With r²SCAN, we obtain for Pt₂Ag₃ in P2/m a density of states within about 0.4 eV of the Fermi level of 0.441 states/eV per atom.
Calculations on a neutral platinum vacancy defect (next to 4 Pt and 8 Zn) in RhPt₅Zn₆ in P2/m (24-atom cell) with TM yield a density of states within about 0.4 eV of the Fermi level of 0.281 states/eV per atom.
Calculations on arsenic replacing indium in phi-AgIn₂ in I4/mcm (1 in 16) with r²SCAN yield a substitution energy of 0.3 eV.
Calculations on mercury replacing cadmium in Rb₂MgCdF₆ in Fm-3m (1 in 4) with GGA-PBEsol yield a substitution energy of 2.4 eV.
Calculations on W substituting for Mn (site 1 of 2) in Mn2FeNi in I-4m2 (1 in 16) with GGA-PBEsol (remark: doubtful: it relaxed to a cell whose proportions differ from the given one's by over 8%) yield a substitution energy of 0.5 eV.
Calculations on the (100) Mn₂GaGe surface in I4mm (5.4 Å film) with GGA-PBEsol (remark: doubtful) yield a work function of 4.2 eV.
With r²SCAN, we obtain for the (10-10) MgYRh surface in P-62m (12.5 Å film) a work function of 3.0 eV.
Calculations on chlorine replacing oxygen (site 8 of 9) in Al₂O₃ in Pm (1 in 18) with MS-PBEl yield a net spin moment of the cell of 1 μB and a largest spin moment on one atom of 0.089 μB.
With r2SCAN+D3(BJ), we obtain for Ag₂CuAsO₄ in P1 a computed widest gap near the Fermi level of 0.321 eV and a computed gap between filled and empty levels of 0.321 eV.
Calculations on zirconium replacing tantalum (site 2 of 2) in TaNb₃P₄ in Cm (1 in 4) with GGA-PBEsol (remark: doubtful: the average over energy may be far from the value at the Fermi level itself, and can even change the other way) yield a density of states within about 0.4 eV of the Fermi level of 0.374 states/eV per atom.
Calculations on cubic CaSiO3 perovskite in Pm-3m with GAM yield a computed widest gap near the Fermi level of 3.970 eV and a computed gap between filled and empty levels of 3.970 eV.
With r2SCAN+SOC, we obtain for the (100) YAu₄ surface in C2/m (10.0 Å film) a density of states within about 0.2 eV of the Fermi level of 0.393 states/eV per atom.
Calculations on MgScGa in F-43m with HSE06 (remark: doubtful: it includes the strain energy of another functional's geometry) yield a formation energy of -0.3 eV/atom.
Calculations on the (101) U₂O₂Te surface in I4/mmm (11.1 Å film) with GGA-PBEsol yield a mean distance to the nearest neighbour of 2.414 Å, a distance between the film's outermost nuclei of 9.510 Å and a shortest distance between two atoms of 2.138 Å.
With GGA-PBEsol, we obtain for zinc replacing copper in CaMg₂Cu₂ in I4/mmm (1 in 10) a substitution energy of -0.2 eV.
With GGA-PBEsol, we obtain for inverse perovskite Sc₃InN a density of states within about 0.4 eV of the Fermi level of 0.458 states/eV per atom.
Calculations on a sheet of SnPt3S8 with r²SCAN yield an ionization energy of 6.5 eV.
Calculations on gold replacing magnesium (site 2 of 5) in Mg₁₅Mn in P-6m2 (1 in 30) with r²SCAN (remark: doubtful) yield a net spin moment of the cell of 7.689 μB.
With r²SCAN, we obtain for ZrV₃C₄ in R-3m a volume of 10 Å³/atom.
Calculations on the (010) surface of Cs2In2As2O in C2/m (10.8 Å film) with LDA yield a surface energy of 0.6 J/m2.
Calculations on cesium replacing francium in FrVTe₂ in C2/c (25% Cs) with HSE06 yield a lattice constant a of 8.556 Å, a lattice constant b of 13.83 Å, a lattice constant c of 6.348 Å, a mean distance from the doped site to its 8 nearest neighbours of 4.098 Å and a change in volume per atom of -0.771 %.
With r2SCAN+SOC, we obtain for the (10-10) Ta₂C surface in P-31m (12.4 Å film) (remark: doubtful: it includes the strain energy of another functional's geometry) a surface energy of 3.5 J/m2.
Calculations on the (001) SrMgSn surface in Pnma (4.4 Å film) with PBEsol+D3(BJ) (remark: doubtful: it includes the strain energy of another functional's geometry) yield a surface energy of 1.0 J/m2.
Calculations on Cu substituting for Mn (5-fold site) in Mn3N2 in P4/mmm (1 in 24) with HSEsol yield a net spin moment of the cell of 4.894 μB and a largest spin moment on one atom of 3.835 μB.